Computed values

AM05 run on Ge3Sn8C (P3m1), +1.5% biaxial strain in the (0001) plane finished: density of states within about 0.4 eV of the Fermi level = 0.163 states/eV per atom
DFT-PBEsol run on Co8TiY3 (R3m, #160) (remark: doubtful: the average over energy may be far from the value at the Fermi level itself, and can even change the other way) finished: density of states within about 0.4 eV of the Fermi level = 1.277 states/eV per atom
vdW-DF2 run on Fe4La2AsPN2 (Amm2, #38), spins ferromagnetic finished: density of states within about 0.4 eV of the Fermi level = 0.995 states/eV per atom, largest spin moment on one atom = 0.000 μB
OFR2 run on Ir3Ta (Pmmn, #59) finished: density of states within about 0.4 eV of the Fermi level = 0.615 states/eV per atom
r²SCAN+rVV10 run on TaPtSi (Pnma) finished: density of states within about 0.4 eV of the Fermi level = 0.482 states/eV per atom
hybrid DFT (HSE06) run on MgIn7La4Pt2Li2 (P1), -1.5% biaxial strain in the (001) plane, other dimensions held finished: density of states within about 0.4 eV of the Fermi level = 0.504 states/eV per atom
rSCAN run on Al2VTi3N2 (P-6m2, #187) finished: density of states within about 0.4 eV of the Fermi level = 0.489 states/eV per atom
DFT (LDA) run on MoV11 (Immm, #71) finished: density of states within about 0.4 eV of the Fermi level = 1.546 states/eV per atom
DFT-PBEsol run on ordered ZrTe0.5Se0.5 (Pmc21, #26) finished: density of states within about 0.4 eV of the Fermi level = 0.439 states/eV per atom
r²SCAN-L run on In6N3PAs2 (P3m1, #156), P3m1 order with 33% unlike pairs finished: density of states within about 0.4 eV of the Fermi level = 0.129 states/eV per atom
DFT-PBEsol run on Cu3Cr (I4/mmm, #139) finished: density of states within about 0.4 eV of the Fermi level = 0.391 states/eV per atom, shear modulus (Hill average) = 67.99 GPa, Young's modulus (Hill average) = 177.4 GPa, largest spin moment on one atom = 3.066 μB, Poisson's ratio (Hill average) = 0.305, longitudinal speed of sound in a polycrystal = 5.364 km/s
GFN1-xTB (tight binding) run on Sn2Si5C6Ge (R3m, #160), at 7.5 GPa finished: density of states within about 0.4 eV of the Fermi level = 0.077 states/eV per atom
N12 run on NbW5Ta6 (Immm, #71), -1.5% biaxial strain in the (001) plane finished: density of states within about 0.4 eV of the Fermi level = 0.869 states/eV per atom
r²SCAN+rVV10 run on Ti2WTa3C6 (P-3m1, #164), +0.5% uniaxial strain along [11-20] finished: density of states within about 0.4 eV of the Fermi level = 0.314 states/eV per atom, energy relative to the unstrained cell = 0.440 meV/atom, uniaxial stress, positive in tension = 2.516 GPa
DFT-PBEsol run on Ru5Fe2Si (Pbam, #55) (remark: not the ground state) finished: density of states within about 0.4 eV of the Fermi level = 1.020 states/eV per atom, spin polarisation near the Fermi level = -6.87 %, shear modulus (Hill average) = 133.2 GPa, Young's modulus (Hill average) = 343.4 GPa, largest spin moment on one atom = 1.939 μB, Poisson's ratio (Hill average) = 0.289
hybrid DFT (HSE06) run on In5GaP2As4 (P4mm), at 3 GPa finished: density of states within about 0.4 eV of the Fermi level = 0.374 states/eV per atom
r²SCAN+rVV10+SOC run on PbInAu4Ag2Mg4 (P2/m, #10) finished: density of states within about 0.4 eV of the Fermi level = 0.277 states/eV per atom
DFT (r2SCAN) run on Cu2Rh6Ca3Ba (R3m, #160) finished: density of states within about 0.4 eV of the Fermi level = 0.835 states/eV per atom
optB88-vdW run on TaNb3As4Se4 (C2), at 10 GPa finished: density of states within about 0.4 eV of the Fermi level = 0.609 states/eV per atom
DFT-PBEsol run on TiCu3 (Pmmn) finished: density of states within about 0.4 eV of the Fermi level = 0.593 states/eV per atom
hybrid DFT (HSE06) run on SrPtAl2 (P21/m), on the lattice of SrFeAl2 finished: density of states within about 0.4 eV of the Fermi level = 0.402 states/eV per atom
PBEsol+D3(BJ) run on TlTeS (P21/c, #14) finished: density of states within about 0.4 eV of the Fermi level = 0.300 states/eV per atom
DFT-PBEsol run on Zr6GeBi2 (P-62m, #189), P-62m order with 42% unlike pairs finished: density of states within about 0.4 eV of the Fermi level = 0.630 states/eV per atom, energy relative to the P-62m order with 50% unlike pairs = 107.1 meV/atom
optPBE-vdW run on NiW3MoSi7 (Pmm2, #25) finished: density of states within about 0.4 eV of the Fermi level = 0.536 states/eV per atom
DFT (r2SCAN) run on VMn3Ag3S8 (R-3m, #166), -0.75% biaxial strain in the (0001) plane finished: density of states within about 0.4 eV of the Fermi level = 0.328 states/eV per atom, spin polarisation near the Fermi level = 91.24 %, largest spin moment on one atom = 3.656 μB
SOGGA11 run on Pd18Ta2Cd3Zn (I4mm, #107) finished: density of states within about 0.4 eV of the Fermi level = 0.719 states/eV per atom
DFT (r2SCAN) run on La4Ge2SSe (P2/m, #10) finished: density of states within about 0.4 eV of the Fermi level = 0.432 states/eV per atom
BEEF-vdW run on Sn3PdP4 (Fmm2, #42) finished: density of states within about 0.4 eV of the Fermi level = 0.142 states/eV per atom
rVV10 run on SnGe11 (C222, #21), -1.5% biaxial strain in the (010) plane finished: density of states within about 0.4 eV of the Fermi level = 0.051 states/eV per atom
HISS run on Y6In3O2 (I4/mmm), +1.6% biaxial strain in the (001) plane finished: density of states within about 0.4 eV of the Fermi level = 0.332 states/eV per atom, energy relative to the unstrained cell = 3.759 meV/atom, mean in-plane stress, positive in tension = 1.850 GPa
OFR2 run on ordered Cd1.5Zn0.5Ag (Cmmm, #65) finished: density of states within about 0.4 eV of the Fermi level = 0.255 states/eV per atom
DFT-PBEsol run on ZnGeAs2 (Ama2) finished: density of states within about 0.4 eV of the Fermi level = 0.120 states/eV per atom, energy relative to the I-42d order = 33.09 meV/atom